{"formula": "W(110), with half a layer of O in threefold hollows (2×1)", "case": "reaction RuO4 → RuO3* + O*, 1.13 nm² cell", "xc": "r2SCAN+rVV10", "remark": "this method missed its lab check on barriers; a bond of the adsorbed molecule is much longer than in the gas; a higher saddle may lie on the way; a lower path may exist; includes a rearrangement of the surface; other bonds change too", "activation energy Ea referenced to the adsorbed state [eV]": 0.25}
{"formula": "clean TiN(100)", "case": "reaction C4H4N* + H2 → pyrrole + H* at a full inhibitor layer of pyrrole (bound by pyrrole → C4H4N* + ½ H2; 3.9 per nm²), supercell area of 1.78 nm²", "xc": "rev-vdW-DF2//r2SCAN+rVV10", "remark": "r2SCAN+rVV10 missed its lab check on layers' densities and losses; a lower path may exist", "ΔE‡ relative to the separated reactants [eV]": 0.79}
{"formula": "amorphous HfO2 with 6.7 F per nm²", "case": "reaction HfCl4 → HfCl3* + Cl*, 1.19 nm² cell", "xc": "ωB97M-V//r2SCAN+rVV10", "remark": "not checked against measurements; one patch of a glass that a learned potential made; the slab has a lower form", "ΔE_rxn (separated reactants → adsorbed products) [eV]": -2.05}
{"formula": "clean (0001) surface of ruthenium", "case": "full inhibitor layer of imidazole (bound by imidazole → C3H3N2* + ½ H2), inhibitor coverage 4.4 nm⁻² (molecules), 1.57 nm² cell", "xc": "optB88-vdW//r2SCAN+rVV10", "remark": "r2SCAN+rVV10 missed its lab check on layers' densities and losses; this form may be reached only by further steps", "mean reaction energy per molecule [eV]": -0.98}